Simulation summary

| Compound | Symmetry | Theory | Result | measured |
|---|---|---|---|---|
| Ti8C5 | R-3m | DFT (r2SCAN) | Drude plasma frequency calculated with r2SCAN 1.92 eV; electrical resistivity of a square nanowire 8 nm wide at 300 K (r2SCAN) 78.7 μΩ-cm; electrical resistivity due to phonon scattering at 77 K, calculated with Ziman's formula and the r2SCAN functional 2.32 μΩ-cm; electron transport lifetime τtr at 300 K (Drude model, r2SCAN) 30.5 fs; phonon-limited temperature coefficient of resistivity α (r2SCAN, 300 K) 0.477 % per K; ratio of the largest to the smallest principal resistivity calculated with r2SCAN 1.23 | - |
| BaTi2O5 | C2 | Boltzmann equation in r2SCAN | Wigner coherence term as a fraction of the total lattice thermal conductivity at 300 K (r2SCAN, Boltzmann transport) 26.49 %; r2SCAN anisotropy ratio (max/min) of the lattice thermal conductivity κL at 300 K 1.26; lattice thermal conductivity along the least conductive direction at 300 K (r2SCAN) 2.32 W/m-K; mean relative phonon linewidth at 300 K (r2SCAN) 3.6 %; direction-averaged lattice contribution to the thermal conductivity at 300 K from Boltzmann transport theory at the r2SCAN level 2.66 W/m-K | thermal conductivity = 0.0302 W/(cm K) (328.3 K) |